formula	theory	remark	reaction energy (electronic) [eV]	Gibbs free energy change at 200 °C for gaseous reactants and products each at 1 bar [eV]	Gibbs free energy change at 300 °C for gaseous reactants and products each at 1 bar [eV]	Gibbs free energy change at 400 °C for gaseous reactants and products each at 1 bar [eV]
reaction Ru(MeCp)2(g) + 12 NH3(g) → Ru(s) + 12 HCN(g) + 19 H2(g)	optB88-vdW//rev-vdW-DF2	this method missed its lab check, putting depositions too far uphill	24.28	8.28	5.86	3.39